Computed values

Within DFT-r2SCAN, the (01-15) face of Ta3O [R-3c] is found to have a surface energy of 2.06 J m-2.